DFT results

With r2SCAN+U+rVV10 and HSE06, we obtain for Cl3Fe in #149 a static dielectric constant ε_0 of 8.

With r2SCAN+U, we obtain for GaO5V2 in #15 (temp. 300 K) a median free path ℓ of the phonons that carry heat of 5.1 nm, a median group velocity of heat-carrying phonons of 3.2 km s⁻¹ and a thermal-conductivity-weighted median phonon lifetime of 1.8 ps.